First-principles data

We ran r²SCAN+rVV10//rev-vdW-DF2 on the reaction Si2Cl6* → 2 SiCl3* on Si-terminated PtSi(011) (axes b < a < c) precovered with 5.7 Cl per nm² (1.58 nm² cell) (remark: the same calculation in rev-vdW-DF2 missed its lab check on clean surfaces' barriers; the layer rearranges into a higher form than its reference, and a lower one may exist; a lower path, on which other bonds change too, may exist; the clean surface's value is doubtful; it binds differently on the clean surface) and found that its energy of the transition state less that on the clean surface, both relative to the gas is 3.76 eV. When the reaction Ru(C6H6)(chd)* + O* → Ru(cyclo[CCHCHCHCHCH])(chd)* + OH* on Ru(0001) precovered with 7.5 O per nm² (1.59 nm² cell, chd: 1,3-cyclohexadiene) is calculated with r²SCAN+rVV10//rev-vdW-DF2 (remark: the same calculation in rev-vdW-DF2 missed its lab check on clean surfaces' barriers; a lower path, on which other bonds change too, may exist; the clean surface's cell may differ in width), the energy of the transition state less that on the clean surface, both relative to the gas is 1.38 eV. We ran r²SCAN+rVV10//rev-vdW-DF2 on the dissociation of adsorbed (CH₃)₂NNH₂ into adsorbed CH₃N(CH₂)NH₂ and H on NH-precovered Mo(110) (10.7 NH per nm²) (1.12 nm² cell) (remark: the same calculation in rev-vdW-DF2 missed its lab check on clean surfaces' barriers; it binds differently on the clean surface) and found that its energy of the transition state less that on the clean surface, both relative to the gas is 1.67 eV. We ran rev-vdW-DF2 on AlCl₃* → AlCl₂* + Cl* on Al/Sc-terminated Al₃Sc(111) with 2.5 Me-amd per nm² (2.03 nm² cell, Me-amd: N,N'-dimethylacetamidinate) (remark: this method missed its lab check on clean surfaces' barriers; the saddle has no imaginary mode on a rigid slab; the layer rearranges into a higher form than its reference, and a lower one may exist; the clean surface's cell may differ in width) and found that its energy of the transition state less that on the clean surface, both relative to the gas is 0.33 eV. We ran r²SCAN+rVV10//rev-vdW-DF2 on the reaction AlH3(N(CH3)3)* → AlH2(N(CH3)3)* + H* on Ir(111) precovered with 1.9 hfac per nm² (1.61 nm² cell, hfac: hexafluoroacetylacetonate) (remark: the same calculation in rev-vdW-DF2 missed its lab check on clean surfaces' barriers; the clean surface's value is doubtful; the clean surface's cell may differ in width) and found that its energy of the transition state less that on the clean surface, both relative to the gas is -0.40 eV. We ran r²SCAN+rVV10//rev-vdW-DF2 on the cleavage of adsorbed SiH₂I₂ to adsorbed SiHI₂ plus adsorbed H on Ni-terminated δ-Ni₂Si(100) (b < a < c) precovered to 22.9 Ni per nm² (1.05 nm² cell) (remark: the same calculation in rev-vdW-DF2 missed its lab check on clean surfaces' barriers; may include the slab's own magnetism; the saddle is mainly another motion than the bond's breaking; it binds differently on the clean surface; further bonds break past the saddle) and found that its energy of the transition state less that on the clean surface, both relative to the gas is 1.24 eV. We ran r²SCAN+rVV10//rev-vdW-DF2 on the reaction SiHCl3* → SiHCl2* + Cl* on Si-terminated IrSi(011) (axes b < a < c) precovered with 3.8 PF3 per nm² (1.57 nm² cell) (remark: the same calculation in rev-vdW-DF2 missed its lab check on clean surfaces' barriers; a lower path, on which other bonds change too, may exist; the clean surface's value is doubtful) and found that its energy of the transition state less that on the clean surface, both relative to the gas is 1.24 eV. We ran r²SCAN+rVV10//rev-vdW-DF2 on the reaction RhCp(CO)2* + O* → RhCp(CO)* + CO2* on Rh(211) precovered with 7.9 O per nm² (1.78 nm² cell) (remark: the same calculation in rev-vdW-DF2 missed its lab check on clean surfaces' barriers; the layer rearranges into a higher form than its reference, and a lower one may exist; the clean surface's value is doubtful; the barrier may be too low, as DFT didn't follow the whole path; the clean surface was searched harder than the layer; the slab's lower magnetic state isn't used; the clean surface's cell may differ in width) and found that its energy of the transition state less that on the clean surface, both relative to the gas is 3.62 eV. When the reaction Si2Cl6* → SiCl2SiCl3* + Cl* on Co/Si-terminated CoSi(100) precovered with 2.6 acac per nm² (1.56 nm² cell, acac: acetylacetonate) is calculated with rev-vdW-DF2 (remark: this method missed its lab check on clean surfaces' barriers; getting through the layer probably has a higher barrier; it binds differently on the clean surface; the clean surface's cell may differ in width), the energy of the transition state less that on the clean surface, both relative to the gas is 1.86 eV. We ran RPBE//rev-vdW-DF2 on the reaction Co(CH3N(CH2)CH2CH2N(CH3)CH3)* → Co* + CH3N(CH2)CH2CH2N(CH3)CH3* on Al/Co-terminated CoAl(110) precovered with 2.2 I per nm² (0.91 nm² cell) (remark: the barrier may be too high, as the path starts above the reactants' lowest state; only an estimate, as no saddle converged; the clean surface's value is doubtful) and found that its energy of the transition state less that on the clean surface, both relative to the gas is 0.35 eV. When the decomposition of RhCl(CO)₂* to RhCl(CO)* + CO* on the (110) face of RhAl terminated by both aluminum and rhodium and carrying 15.8 Al adatoms per square nanometer (1.01 nm² cell) is calculated with optB88-vdW//rev-vdW-DF2 (remark: the same calculation in rev-vdW-DF2 missed its lab check on clean surfaces' barriers; the barrier may be far too high, as the path may not begin at the reactant's lowest pose; the saddle has no imaginary mode on a rigid slab; the surface itself rearranges; the clean surface's value is doubtful), the energy of the transition state less that on the clean surface, both relative to the gas is -0.61 eV. We ran optB88-vdW//rev-vdW-DF2 on the reaction Ti(N(CH3)2)3(Cp)* → Ti(N(CH3)2)3* + (Cp)* on Si-terminated C54-TiSi2(111) precovered with 13.2 H per nm² (1.82 nm² cell) (remark: the same calculation in rev-vdW-DF2 missed its lab check on clean surfaces' barriers; the surface itself rearranges; counts from the reactant's rearranged layer; the top may be too high, as its layer is in a higher form than the reactant's; the search may have missed a lower arrangement of the layer; may include a further rebuilding of the surface; it binds differently on the clean surface) and found that its energy of the transition state less that on the clean surface, both relative to the gas is 1.01 eV. When the reaction H₂* → 2 H* on Ta-precovered (15.8 nm⁻²), Al-terminated Al₃Ta(110) (1.4 nm² cell) is calculated with r²SCAN+rVV10//rev-vdW-DF2 (remark: the same calculation in rev-vdW-DF2 missed its lab check on clean surfaces' barriers; it binds differently on the clean surface), the energy of the transition state less that on the clean surface, both relative to the gas is -1.43 eV. When the reaction SiH3Cl* → SiH3* + Cl* on Si-terminated tetragonal WSi2(112) precovered with 12.9 O per nm² (1.24 nm² cell) is calculated with RPBE//rev-vdW-DF2 (remark: the surface itself rearranges; may include a further rebuilding of the surface; it binds differently on the clean surface), the energy of the transition state less that on the clean surface, both relative to the gas is 1.51 eV. We ran RPBE//rev-vdW-DF2 on the reaction SiHCl₃* → SiCl₃* + H* on Ni/Si-terminated NiSi(111) precovered with 1.9 (EtCp) per nm² (1.54 nm² cell) (remark: the saddle is mainly another motion than the bond's breaking; the clean surface's cell may differ in width) and found that its energy of the transition state less that on the clean surface, both relative to the gas is -0.05 eV. When the reaction Al(CH₃)₂Cl* → Al(CH₃)Cl* + CH₃* on Al-terminated RuAl(100) precovered with 6.5 CH₃ per nm² (1.07 nm² cell) is calculated with optB88-vdW//rev-vdW-DF2 (remark: the same calculation in rev-vdW-DF2 missed its lab check on clean surfaces' barriers; the saddle has no imaginary mode on a rigid slab; the layer rearranges into a higher form than its reference, and a lower one may exist; it binds differently on the clean surface), the energy of the transition state less that on the clean surface, both relative to the gas is 1.85 eV. We ran rev-vdW-DF2 on the reaction Ru(chd)(CO)* → Ru(chd)* + CO* on Ru/Si-terminated CsCl-type RuSi(110) precovered with 14.4 Si per nm² (0.97 nm² cell, chd: 1,3-cyclohexadiene) (remark: this method missed its lab check on clean surfaces' barriers; the saddle has no imaginary mode on a rigid slab) and found that its energy of the transition state less that on the clean surface, both relative to the gas is 0.47 eV. When the reaction TaCl5* + Si* → TaCl4* + SiCl* on Si-terminated TaSi2(10-12) precovered with 11.8 Si per nm² (1.53 nm² cell) is calculated with RPBE//rev-vdW-DF2 (remark: the surface itself rearranges; the clean surface was searched harder than the layer), the energy of the transition state less that on the clean surface, both relative to the gas is -0.21 eV. When the reaction Al(CH3)2Cl* → Al(CH3)Cl* + CH3* on Al-terminated θ-CuAl2(001) precovered with 3.8 (Cp) per nm² (1.83 nm² cell) is calculated with r²SCAN+rVV10//rev-vdW-DF2 (remark: the same calculation in rev-vdW-DF2 missed its lab check on clean surfaces' barriers; the barrier may be far too high, as the path may not begin at the reactant's lowest pose; the layer rearranges into a higher form than its reference, and a lower one may exist; the search may have missed a lower arrangement of the layer; it binds differently on the clean surface; the clean surface's cell may differ in width), the energy of the transition state less that on the clean surface, both relative to the gas is 1.78 eV. We ran rev-vdW-DF2 on the reaction AlH(CH3)2* → AlH(CH3)* + CH3* on Al-terminated γ-TiAl(110) precovered with 8.8 Cl per nm² (1.37 nm² cell) (remark: this method missed its lab check on clean surfaces' barriers; the layer has a lower arrangement that the search missed; the surface itself rearranges; counts from the reactant's rearranged layer; the top may be too high, as its layer is in a higher form than the reactant's; the search may have missed a lower arrangement of the layer; may include a further rebuilding of the surface; the layer is metastable; it binds differently on the clean surface; the clean surface's value is doubtful) and found that its energy of the transition state less that on the clean surface, both relative to the gas is 0.34 eV. We ran rev-vdW-DF2 on the step MoO₂Br₂* + H* -> MoO₂Br* + HBr* on Si-terminated tetragonal MoSi₂(112) at 7.3 H per nm² precoverage (1.24 nm² cell) (remark: this method missed its lab check on clean surfaces' barriers; the surface itself rearranges; the layer rearranges into a higher form than its reference, and a lower one may exist; the clean surface's value is doubtful) and found that its energy of the transition state less that on the clean surface, both relative to the gas is 0.52 eV.